formula & symmetry & system & functional & remark & result \\
\hline
aqueous cleavage of the Si-Si bond of Si(OH)-Si at a corner of a ten-atom cage cut from silicon and capped with H, as on a (111) face (a cluster model of silicon) by HF & - & 3 further explicit waters, etchant at 1 mol/L, associative path & ωB97M-V/SMD//B3LYP-D4 & this method missed its lab check; rough, as its top isn't a saddle & gas-phase electronic energy component of the Gibbs free energy of activation at 25 °C 63.2 kJ mol⁻¹; solvation contribution to the Gibbs free energy of activation (implicit solvent, 25 °C) -28.2 kJ mol⁻¹; contribution of the zero-point energy change to the free energy of activation at 25 °C 1.6 kJ mol⁻¹; thermal enthalpy correction to ΔG‡ (excluding ZPE) at 25 °C 1.4 kJ mol⁻¹; entropic contribution (−TΔS‡) to the Gibbs free energy of activation at 25 °C 48.8 kJ mol⁻¹ \\
oxidation of the Ge–H bond in GeF$_3$-H by H$_2$O$_2$ in aqueous solution & - & 3 further explicit waters, etchant at 1 mol/L, multistep oxidation & DLPNO-CCSD(T)/CBS//B3LYP-D4 plus ωB97M-V/SMD solvation & this method missed its lab check; ωB97M-V's barriers for Ge and SiGe are far above those from measured etch rates & overall free-energy barrier ΔG‡ (25 °C, largest climb from the reactants or any earlier minimum) 125.3 kJ mol⁻¹; log10 k (Eyring, per bond, k in s⁻¹, 25 °C, 1 M etchant) -9.2 \\
Co(CH3CH(CH3)NCHCHNC(CH3)CH3)(iPr-dad) adsorbed on Al/Co-terminated CoAl(110) & - & iPr-dad: 1,4-diisopropyl-1,4-diazabutadiene & rev-vdW-DF2 & this method missed its lab check; the program warned about an electronic state & ΔE$_f$ [Co(s), CH$_4$(g), NH$_3$(g), H$_2$(g) reference] 12.51 eV \\
cubic RuAl & Pm$\bar{3}$m, cubic & in biaxial tension in (100), equal strains in the plane, free along its normal & DFT (r2SCAN) & run without spin, though a magnetic state lies lower at the highest stress & true stress averaged over the two in-plane directions at ε$_{biax}$ = 0.8% 2.78 GPa; true stress averaged over the two in-plane directions at ε$_{biax}$ = 2% 6.73 GPa; true stress averaged over the two in-plane directions at ε$_{biax}$ = 4% 12.9 GPa; true stress averaged over the two in-plane directions at ε$_{biax}$ = 6% 18.5 GPa; true stress averaged over the two in-plane directions at ε$_{biax}$ = 8% 23.3 GPa; true stress averaged over the two in-plane directions at ε$_{biax}$ = 10% 27.3 GPa \\
Al(CH$_3$)F/Rh(211) & - & - & optB88-vdW//rev-vdW-DF2 & the same calculation in rev-vdW-DF2 missed its lab check; some starts fell apart, so it may be short-lived & ΔE$_f$ [Al(s), CH$_4$(g), HF(g), H$_2$(g) reference] -2.95 eV \\
Cu atom adsorbed on Al-terminated CuAl(110) (C2/m phase) & - & ideal cut, lowest-energy termination, cell with β = 125° & RPBE + transition-state theory with r2SCAN vibrations & the same calculation in r2SCAN missed its lab check on pure metals' adatoms; its lowest form is Cu on Al's site plus Al adatom; this ideal face wouldn't be stable in equilibrium & decimal logarithm of the defect diffusivity in cm²/s for surface migration along [1$\bar{1}$0] at 300 °C -6.7; decimal logarithm of the thickness-weighted surface mass diffusivity δD in cm³/s at 100 °C, [1$\bar{1}$0] direction, in the stoichiometric crystal -20.7; decimal logarithm of the thickness-weighted surface mass diffusivity δD in cm³/s at 300 °C, [1$\bar{1}$0] direction, in the stoichiometric crystal -16.8; decimal logarithm of the thickness-weighted surface mass diffusivity δD in cm³/s at 400 °C, [1$\bar{1}$0] direction, in the stoichiometric crystal -15.7 \\
two-dimensional SnTe monolayer with the SnS-type lattice & - & at +4% strain along the armchair axis with the other axis held, in a form with no polar shift, on the polar form's lattice & DFT (LDA) & not checked against measurements & total-energy difference E − E(polar) 9.32 meV per 4-atom cell \\
aqueous oxidation of the Si-H bond of Si(SiH3)3-H (a cluster model of silicon) by H2O2 with HF & - & 3 further explicit waters, etchant at 1 mol/L, its parts already together, one-step oxidation & ωB97M-V/SMD//B3LYP-D4 & this method missed its lab check; B3LYP-D4 and ωB97M-V disagree, so the saddle may be misplaced; probably too high, as this functional overestimates saddles with a long O-O bond & overall free-energy barrier ΔG‡ (25 °C, largest climb from the reactants or any earlier minimum) 163.5 kJ mol⁻¹; log10 of the reaction rate per bond in 1/s from the Eyring equation at 25 °C with the preassociated etchant complex at 1 M -15.9 \\
S-doped ZnO (P63mc, 6.25% of O sites substituted, 2.6×10²¹ cm⁻³) & - & periodic array of neutral dopants, at the undoped r2SCAN lattice, no spin-orbit coupling & LAK on r2SCAN geometries & the same calculation in HSE06 missed its lab check & theoretical bandgap shift upon doping, measured between the host-like band edges -0.092 eV \\
gas-phase dissociative ionization e⁻ + BCl2(OSiMe3) → BCl2⁺ + OSiMe3 + 2 e⁻ & - & - & ωB97M-V//ωB97X-D3(BJ) & not checked against measurements & thermochemical threshold at 0 K 13.77 eV \\
amorphous InGaZnO_x (In/Ga/Zn molar ratio 2/1/2) & - & O atom (of a hydroxyl; neighbours Zn at 2.10 Å (which has 4 O), In at 2.19 Å (6 O), In at 2.19 Å (5 O); H at 0.995 Å; 0.99 Å from the defect) at interstitial H (charge -1; as a hydroxyl; nearest metals In at 2.6 Å, Zn at 2.7 Å, In at 2.7 Å, In at 2.7 Å and In at 2.8 Å) & r2SCAN ΔSCF & a learned potential made the glass; it may ionize in a larger cell; metals trap two of the electrons, and in HSE06 such forms are almost never as stable as charge +1; includes a lasting rearrangement of the glass; without the cell's charged background, about 0.2 eV higher per unit of positive charge & oxygen 1s core-level binding energy minus its mean value in the film without defects 1.08 eV \\
polar orthorhombic (Pca21) ZrO2 with Ti on 6.25% of the cation sites & - & (111) film at -2% biaxial strain, one quasi-random Zr30Ti2O64 cell, single domain, axis 1 the long one and 3 along the polarization as counted from fluorite & DFT (r2SCAN) & not checked against measurements & effective piezoelectric coefficient d$_{33}$,f of a clamped film along the film normal -3.44 pm/V \\
gas-phase dissociation Ru(allyl)(cod) → Ru(cod) + allyl & - & cod: 1,5-cyclooctadiene & PBE0-D3(BJ)//ωB97X-D3(BJ) & not checked against measurements & BDE at 0 K 2.73 eV \\
wurtzite AlN with In on 41.7% of the cation sites & - & stress-free, one quasi-random Al28In20N48 cell & DFT (r2SCAN) & the same calculation in r2SCAN+rVV10 missed its lab check & in-plane optical dielectric constant (perpendicular to c) 5.23; optical dielectric constant along the c-axis 5.47 \\
Ni_2 on single-layer WS$_2$ & - & unreacted with the surface & HSE06+D3(BJ)//r2SCAN+rVV10 & the same calculation in r2SCAN+rVV10 missed its lab check; the program warned about an electronic state & energy of the heaped or upright form less the flat-lying form 0.89 eV \\
otherwise clean Si(001)-2×1, with one P atom just under the site & - & reaction SiH2* → SiH* + H* (decomposition of an adsorbed fragment; the group's H moves to a surface Si atom that is two bonds from its site) bridging the two atoms of one dimer (Si and Si), 2.36 nm² cell & r2SCAN+rVV10 & - & R(H-Si) in the transition-state geometry, new bond 1.79 angstrom; TS bond length of the Si–H bond that is cleaved 1.74 angstrom; lower bound on ν‡ (imaginary mode, absolute value) 574 cm-1 \\
slab model of the tetragonal Hf$_{0.5}$Zr$_{0.5}$O$_2$ (101) surface (P42/nmc, free-standing, 5 cation layers) & - & indexed on a 3.6 × 3.6 × 5.2 Å cell, Hf and Zr in alternate planes, with 2 × (O replaced by NH) on each face per 45 Å² cell & one-shot HSE06 on r2SCAN+rVV10 orbitals and geometries & not checked against measurements; sensitive to the arrangement of H & IE shift vs. bare film (from bulk E$_v$, avg. of both faces) -0.95 eV \\
pristine Ru(0001) & - & reaction RuO4 → RuO3* + O* at a full inhibitor layer of bis(dimethylamino)dimethylsilane (bound by SiMe2(NMe2)2 → SiC6H17N2* + ½ H2; 1.9 per nm²), 1.57 nm² cell, gas at 10 Pa & transition-state theory on optB88-vdW//r2SCAN+rVV10 & not checked against measurements; from a constrained structure, not a true saddle; the inhibitors move aside, over an unknown barrier; with estimated vibrations & log10 of the reaction probability per impingement at T = 250 °C 0.0 \\
pristine Mo(110) & - & reaction [C5H7O2]* + MoO2Cl2 → Cl* + [C5H7O2]MoO2Cl* at a full inhibitor layer of acetylacetone (enol) (bound by Hacac → C5H7O2* + ½ H2; 3.3 per nm²), 1.54 nm² cell & rev-vdW-DF2//r2SCAN+rVV10 & not checked against measurements; an unconfirmed saddle; the adsorbed precursor is ionized, so this holds only at about one per cell & E$_{TS}$ − E$_{IS}$, with the adsorbed state as initial state (IS) 1.53 eV \\
NH$_3$ adsorbed on the (010) surface of NiSi with mixed Ni/Si termination (lattice parameters b < a < c) & - & - & rev-vdW-DF2 & this method missed its lab check on binding energies & harmonic free energy of adsorption at 10 Pa and 200 °C 0.08 eV; harmonic free energy of adsorption at 10 Pa and 300 °C 0.31 eV; harmonic free energy of adsorption at 10 Pa and 400 °C 0.54 eV \\
isolated neutral Mg–Sc atom pair & - & lowest electronic state found, spin-unrestricted & scalar-relativistic r2SCAN & - & mean-square total spin ⟨S²⟩ at a distance of 0.45 Å 0.75; mean-square total spin ⟨S²⟩ at a distance of 0.5 Å 0.75; mean-square total spin ⟨S²⟩ at a distance of 0.6 Å 0.75; mean-square total spin ⟨S²⟩ at a distance of 0.7 Å 0.75; mean-square total spin ⟨S²⟩ at a distance of 0.8 Å 0.76; mean-square total spin ⟨S²⟩ at a distance of 0.9 Å 3.84 \\
oxygen vacancy in amorphous Ga$_2$O$_3$ & - & 180-atom sample no. 3 & DD-PBE0 + transition-state theory with r2SCAN prefactors & a learned potential made the glass; not checked against measurements & common logarithm of the defect's effective diffusion coefficient in cm² s⁻¹, 100 °C, E$_F$ = E$_C$, trapping at charge 0 included -44.5; common logarithm of the defect's effective diffusion coefficient in cm² s⁻¹, 200 °C, E$_F$ = E$_C$, trapping at charge 0 included -35.5; common logarithm of the defect's effective diffusion coefficient in cm² s⁻¹, 300 °C, E$_F$ = E$_C$, trapping at charge 0 included -29.6; common logarithm of the defect's effective diffusion coefficient in cm² s⁻¹, 400 °C, E$_F$ = E$_C$, trapping at charge 0 included -25.4 \\
a-Al$_2$O$_3$ (7.2 OH/nm²) & - & reaction O-[C4H12NSi]* + Hf(NMe2)4 → O-Hf(NMe2)3* + [C4H12NSi]NMe2 (Hf(NMe2)4 = tetrakis(dimethylamido)hafnium) at a full inhibitor layer of bis(dimethylamino)dimethylsilane (bound by SiMe2(NMe2)2 + H* → SiC4H12N* + C2H7N; 1.8 per nm²), 1.11 nm² cell, gas at 10 Pa & transition-state theory on HSE06-D3(BJ)//r2SCAN+rVV10 & not checked against measurements; from a constrained structure, not a true saddle; one patch of a glass that a learned potential made; the slab has a lower form; with estimated vibrations & log10 of the forward rate constant from the adsorbed state (s⁻¹) at 250 °C -13.6 \\
4H-SiC & P63mc & Ca on Si's site, 4H polytype, quasi-cubic (k) Si site, charge -2 & PBEsol (partly with r2SCAN force constants) + T-matrix & not checked against measurements; the defect's scattering is probably a little low; a weak resonance can come from the cell's size; from a small supercell, whose images affect the defect strongly & frequency of resonant phonon scattering 4.6 THz \\